crystal & symmetry & functional & permittivity at 633 nm (ε1) & permittivity at 633 nm (ε2) \\
\hline
SnGeTe$_{3}$ & P$\bar{3}$1m & r2SCAN+rVV10 & 12 & 11 \\